First-principles data

When MgPdIn (No. 216) is calculated with r²SCAN, the average volume per atom is 21.1 A^3/atom.